Simulation summary

## clean ruthenium (0001) surface, reaction Ru(tmm)(CO)3 → Ru(tmm)(CO)2* + CO* (Ru(tmm)(CO)3 = tricarbonyl(trimethylenemethane)ruthenium) at a full inhibitor layer of ethanethiol (bound by EtSH → C2H5S* + ½ H2; 6.3 per nm²), surface cell area 1.57 nm²
rev-vdW-DF2//r2SCAN+rVV10 results
remark: not checked against measurements; a higher saddle may lie on the way; a spectator ligand has slipped on or left its metal; an unconfirmed saddle; the inhibitors move aside, over an unknown barrier
transition-state energy (relative to the separated reactants): 2.42 eV
activation barrier (from the adsorbed state): 2.70 eV
shift of the transition-state energy by the inhibitor (inhibited less uninhibited surface, each at its best site): 5.75 eV

## clean tungsten (110) surface, reaction Mo(CO)6 → Mo(CO)5* + CO* at a full inhibitor layer of benzaldehyde (bound by benzaldehyde → C7H5O* + ½ H2; 2.0 per nm²), surface cell area 1.48 nm²
optB88-vdW//r2SCAN+rVV10 results
remark: not checked against measurements; from a constrained structure, not a true saddle
transition-state energy (relative to the separated reactants): 0.15 eV
activation barrier (from the adsorbed state): 0.64 eV
shift of the transition-state energy by the inhibitor (inhibited less uninhibited surface, each at its best site): 4.65 eV